DFT results

- TiCoGe2 (100) surface in #129, t_film = 5.5 Å: PBEsol γ_surf 2.02 J m⁻²
- Ti2Mo6Al (110) surface in #12, t_film = 8.3 Å: r2SCAN+rVV10 (remark: doubtful: it includes the strain energy of another functional's geometry) γ_surf 3.13 J m⁻²
- In2SeS (110) surface in #31, t_film = 3.8 Å: PBEsol γ_surf 0.18 J m⁻²
- VMo4 (010) surface in #12, t_film = 4.4 Å: r²SCAN γ_surf 2.99 J m⁻²
- YScSb in P4/nmm, (100) surface, 6.4 Å film: MACE-MPA-0 (machine-learned potential) γ_surf 1.01 J m⁻²
- MgZnS2 in I-42d, (110) surface, 3.9 Å film: r2SCAN+D4 γ_surf 0.60 J m⁻²
- Y4Ge2N (001) surface in #139, t_film = 22.6 Å: r²SCAN γ_surf 0.89 J m⁻²
- Mg2Zn3Se2Te3 (11-20) surface in #160, t_film = 4.3 Å: PBEsol γ_surf 0.28 J m⁻²
- MnCuGa (10-10) surface in #189, t_film = 20.1 Å: vdW-DF-cx (remark: doubtful: it includes the strain energy of another functional's geometry) γ_surf 1.96 J m⁻²
- Ta4NbW in P4/mmm, (110) surface, 6.9 Å film: HSE06 (remark: doubtful: it includes the strain energy of another functional's geometry) γ_surf 2.72 J m⁻²
- In2Ga2S3Se3 (100) surface in #5, t_film = 4.8 Å: HSE06 (remark: doubtful: it includes the strain energy of another functional's geometry) γ_surf 0.24 J m⁻²
- Ca2PtO4 in Pbam, (100) surface, 11.4 Å film: r2SCAN+rVV10 γ_surf 2.22 J m⁻²